Calculations on a Cu(Al) center in InAlP₂ in P-4m2 (with the pure elements as reservoirs) with rev-vdW-DF2 with HSE06 band edges (remark: not checked against measurements) yield a defect formation energy at mid-gap of 2.12 eV and a favored charge state for the Fermi level at the gap center of -2 e.
With HSE06, we obtain for a Hf(Bi) center in rhombohedral bismuth selenide in R-3m (with the pure elements as reservoirs) (remark: a hybrid suits this metal reservoir poorly; not checked against measurements) a defect formation energy at mid-gap of -3.32 eV, a favored charge state for the Fermi level at the gap center of 1 e and an E_form at the VBM (q = +1) of -3.74 eV.
With HSE06, we obtain for a Mgᵢ center in rhombohedral bismuth telluride in R-3m (with the pure elements as reservoirs) (remark: a lower state may be missing; not checked against measurements) a defect formation energy at mid-gap of -1.11 eV, a favored charge state for the Fermi level at the gap center of 2 e and an E_form at the VBM (q = +2) of -1.97 eV.
Calculations on a Si(Ga) center in GaAlSb₂ in P-4m2 (an ordered alloy, with the pure elements as reservoirs) with r2SCAN+rVV10 with HSE06 band edges (remark: not checked against measurements) yield a defect formation energy at mid-gap of 1.08 eV and a favored charge state for the Fermi level at the gap center of 1 e.
With HSE06, we obtain for Mn on Al's site in InAl3P4 in P-43m (an ordered alloy, with the pure elements as reservoirs) (remark: a hybrid suits this metal reservoir poorly; not checked against measurements) a defect formation energy at mid-gap of 0.47 eV, a favored charge state for the Fermi level at the gap center of -1 e, an E_form at the VBM (q = +1) of 0.94 eV, an E_form at the VBM (q = 0) of 1.14 eV and an E_form at the VBM (q = -1) of 1.68 eV.
With rev-vdW-DF2 with HSE06 band edges, we obtain for a Ta(Al) center in Ga₃AlP₄ in P-43m (an ordered alloy, with the pure elements as reservoirs) (remark: not checked against measurements) a defect formation energy at mid-gap of 2.80 eV and a favored charge state for the Fermi level at the gap center of 0.00 e.
With r2SCAN+rVV10 with HSE06 band edges, we obtain for C on Ge's site in Ge4SeS3 in P-1 (an ordered alloy, on the 2i site with 2 S + 1 Se neighbours at a mean 2.47 Å, with the pure elements as reservoirs) (remark: not checked against measurements) a defect formation energy at mid-gap of 3.95 eV and a favored charge state for the Fermi level at the gap center of 0.00 e.
Calculations on a Pb(Li) center in trigonal lithium niobate (with the pure elements as reservoirs) with rev-vdW-DF2 with HSE06 band edges (remark: not checked against measurements) yield a defect formation energy at mid-gap of 3.14 eV and a favored charge state for the Fermi level at the gap center of 1 e.
With rev-vdW-DF2 with HSE06 band edges, we obtain for a Pd(Al) center in ScAl₇N₈ in Cm (an ordered alloy, on the 2a site with 4 N neighbours at a mean 1.91 Å, with the pure elements as reservoirs) (remark: not checked against measurements) a defect formation energy at mid-gap of 6.67 eV and a favored charge state for the Fermi level at the gap center of -1 e.
Calculations on H on Sb's site in Al2SbAs in P-4m2 (an ordered alloy, with the pure elements as reservoirs) with r2SCAN+rVV10 with HSE06 band edges (remark: not checked against measurements) yield a defect formation energy at mid-gap of 2.26 eV and a favored charge state for the Fermi level at the gap center of 0.00 e.
Calculations on a Cd(Ge) center in quartz-type germanium dioxide (with the pure elements as reservoirs) with r2SCAN with HSE06 band edges + a polaron self-interaction correction (remark: not converged with the cell's size; not checked against measurements) yield a defect formation energy at mid-gap of 5.89 eV and a favored charge state for the Fermi level at the gap center of -1 e.